| Compound | Symmetry | Theory | ρ [g/cm³] |
|---|---|---|---|
| tetragonal Sr₂Mg₄Ga₃Al | P4̄m2 | r²SCAN | 3.45 |